Calculated properties

In₂Se₂Te monolayer, α-In₂Se₃ structure, selenium-indium-selenium-indium-tellurium from the bottom, vs. polar structure (tetrahedral metal below), oppositely polarized structure, lattice relaxed separately by r2SCAN (remark: not checked against measurements) → E − E_polar -4.25 meV per 5-atom cell
monolayer Ga₂Se₃ in the α-In₂Se₃ structure, in a form with both metals fourfold, on its own relaxed lattice by LDA (remark: not checked against measurements; the gap closes away from the polar form, so it's sensitive to the k-mesh) → E − E_polar 85.28 meV per 5-atom cell